Sn2SeTe [R-3m] (at 3 GPa) was studied in DFT (PBEsol) (remark: without LO-TO splitting), where its top zone-centre optical mode equals 136 1/cm.
Within DFT (PBEsol), tetragonal strontium aluminum niobate (Sr2AlNbO6) [#123] (remark: doubtful) is found to have a hole eff. mass (directional harmonic avg.) of 1.240 mₑ.